Calculations on V2Si2O7 [P-1] with r2SCAN+U yield an energy relative to the most stable decomposition products of 45 meV atom⁻¹.
With DFT-r2SCAN, we obtain for Ni3Cu13 [Amm2] an energy relative to the most stable decomposition products of 29 meV atom⁻¹ and a density of states at the Fermi level of 0.40 per eV per atom.
With DFT-r2SCAN, we obtain for BiNb2O6F [Imma] (remark: with spin-orbit coupling) an energy relative to the most stable decomposition products of 97 meV atom⁻¹.